We ran HSE on Nb substituting for Cr in ScAgH4Cr2O10 in P-1 (1 in 6) and found that its theoretical gap between filled and empty levels is 1.633 eV, its net spin moment of the cell is 1 μB and its largest spin moment on one atom is 0.528 μB.
When IrIn₂BiO₈ in Cmmm is calculated with HSE (remark: not the ground state; doubtful: the k-points may have missed a band edge, or a crossing of bands), the theoretical gap between filled and empty levels is 1.413 eV.
When Hg substituting for Ga (site 4 of 4) in CdGa4Bi4S in Cm (1 in 12) is calculated with optB88-vdW, the theoretical gap between filled and empty levels is 0.000 eV.
When germanium-site bismuth (Bi(Ge)) in Ag₂In₂GeSe₆ in Cc (1 in 4) is calculated with HSE, the theoretical gap between filled and empty levels is 0.000 eV.
When titanium-site antimony (Sb(Ti)) in ScAgTiS₄ in Imma (1 in 4) is calculated with HSE (remark: doubtful: a missing or small moment may come from starting with too little spin, or none), the theoretical gap between filled and empty levels is 0.000 eV, the net spin moment of the cell is 0.000 μB and the largest spin moment on one atom is 0.000 μB.
We ran EV93 on selenium-site arsenic (As(Se)) in SrLaAgSSe₂ in Cmcm (1 in 12) and found that its theoretical gap between filled and empty levels is 0.000 eV.
When a neutral missing nitrogen atom (v(N)) (site 1 of 3) in Ga₂AlN₃ in P4̄m2 (48-atom cell) is calculated with HSE, the theoretical gap between filled and empty levels is 0.000 eV and the largest spin moment on one atom is 0.046 μB.
When Cs2UBr6 in Fm-3m is calculated with HSE, the theoretical gap between filled and empty levels is 3.019 eV and the largest spin moment on one atom is 2.046 μB.
When phosphorus-site silicon (Si(P)) (site 5 of 7) in In₇GaP₇As in Pm (1 in 14) is calculated with GGA-PBEsol, the theoretical gap between filled and empty levels is 0.000 eV.
We ran BEEF-vdW on iron-site bismuth (Bi(Fe)) in FeIn₂Se₄ in I4̄ (1 in 5) and found that its theoretical gap between filled and empty levels is 0.000 eV.
When Co substituting for Al (site 2 of 2) in Sc3In3Al2N8 in P3m1 (1 in 4) is calculated with HSE, the theoretical gap between filled and empty levels is 2.405 eV, the net spin moment of the cell is 4 μB and the largest spin moment on one atom is 2.926 μB.
We ran DSH on Fe substituting for W in Ba2WO5 in Pnma (1 in 4) and found that its theoretical gap between filled and empty levels is 2.907 eV, its net spin moment of the cell is 4 μB and its largest spin moment on one atom is 3.690 μB.
We ran HSE on a neutral lanthanum interstitial (Laᵢ) in CaLa₂RuO₆ in P2₁/c (40-atom cell) and found that its theoretical gap between filled and empty levels is 1.797 eV, its net spin moment of the cell is 5 μB and its largest spin moment on one atom is 1.317 μB.
We ran B3PW91 on a neutral missing gadolinium atom (v(Gd)) in CsGdS₂ in P6₃/mmc (32-atom cell) and found that its theoretical gap between filled and empty levels is 0.000 eV and its largest spin moment on one atom is 6.863 μB.
When a neutral missing nitrogen atom (v(N)) (site 1 of 3) in Ga₄Al₂N₅P in R3 (24-atom cell) is calculated with DSH, the theoretical gap between filled and empty levels is 1.457 eV, the net spin moment of the cell is 1 μB and the largest spin moment on one atom is 0.085 μB.
When a neutral Al interstitial in BaSrAl4O8 in P-31m (42-atom cell) is calculated with DD-r2SCANH, the theoretical gap between filled and empty levels is 3.072 eV, the net spin moment of the cell is 1 μB and the largest spin moment on one atom is 0.100 μB.
When selenium-site phosphorus (P(Se)) (next to 1 Sb and 2 Y) in K₂YSbSe₄ in P2/m (1 in 16) is calculated with LAK, the theoretical gap between filled and empty levels is 0.000 eV.
We ran HSE on mercury-site zinc (Zn(Hg)) (next to 1 S and 3 Se) in Hg₃SSe₂ in Cm (1 in 18) and found that its theoretical gap between filled and empty levels is 0.178 eV.
When As substituting for S in BaAl2S2Se2 in Cccm (1 in 8) is calculated with DD-r2SCANH, the theoretical gap between filled and empty levels is 2.103 eV, the net spin moment of the cell is 1 μB and the largest spin moment on one atom is 0.365 μB.
We ran GAM on neutral zinc on the tellurium site (Zn(Te)) (site 4 of 8) in Hg₅Zn₃Te₈ in P1 (32-atom cell) and found that its theoretical gap between filled and empty levels is 0.000 eV.
When neutral selenium on the tin site (Se(Sn)) (site 2 of 3) in Sn₃Ge₅Se₃Te₅ in Pm (32-atom cell) is calculated with HSE, the theoretical gap between filled and empty levels is 0.000 eV.
When a neutral nitrogen interstitial (Nᵢ) in Sc₂In₃AlN₆ in Cm (24-atom cell) is calculated with WC (remark: doubtful: the moment doesn't fit the electron count, so bands are partly filled on this k-mesh), the theoretical gap between filled and empty levels is 0.000 eV.
When sulfur-site iodine (I(S)) (next to 3 Zr) in HfZrSSe₃ in P3m1 (1 in 6) is calculated with DD-RSH-CAM, the theoretical gap between filled and empty levels is 0.000 eV.
When manganese-site vanadium in CoMnO₃ in R3̄ (1 in 8) is calculated with HSE, the theoretical gap between filled and empty levels is 2.134 eV, the net spin moment of the cell is 2 μB and the largest spin moment on one atom is 2.720 μB.
We ran HSE on lead-site bismuth (Bi(Pb)) (6-fold site) in Pb₃O₄ in P4₂/mbc (1 in 12) and found that its theoretical gap between filled and empty levels is 0.658 eV, its net spin moment of the cell is 1 μB and its largest spin moment on one atom is 0.177 μB.
We ran GGA-PBEsol on sulfur-site arsenic (As(S)) (site 7 of 7) in MgZn₆S₇ in R3m (1 in 21) (remark: doubtful) and found that its theoretical gap between filled and empty levels is 0.000 eV.
We ran SOGGA on copper-site silver (Ag(Cu)) in Cu₂CdGeTe₄ in I4̄2m (1 in 8) and found that its theoretical gap between filled and empty levels is 0.000 eV.
We ran HISS on a neutral missing potassium atom (v(K)) in K₂BaCuN₆O₁₂ in Fmmm (44-atom cell) and found that its theoretical gap between filled and empty levels is 0.000 eV, its net spin moment of the cell is 3 μB and its largest spin moment on one atom is 0.767 μB.
When ruthenium-site cobalt (Co(Ru)) in RuTlF₆ in R3̄ (1 in 4) is calculated with HSE, the theoretical gap between filled and empty levels is 0.808 eV, the net spin moment of the cell is 11 μB and the largest spin moment on one atom is 1.894 μB.
When Hg substituting for Cu in Cu6SnWSe8 in I-4m2 (1 in 12) is calculated with GGA-PBEsol, the theoretical gap between filled and empty levels is 0.000 eV.
We ran GGA-PBEsol on neutral sulfur on the germanium site (S(Ge)) (site 7 of 7) in Ge₇S₂SeTe₄ in Cm (42-atom cell) (remark: doubtful: the k-points may have missed a band edge, or a crossing of bands) and found that its theoretical gap between filled and empty levels is 0.049 eV.
When a neutral missing antimony atom (v(Sb)) (site 5 of 6) in InAl₅Sb₆ in Pm (24-atom cell) is calculated with MS0, the theoretical gap between filled and empty levels is 0.000 eV.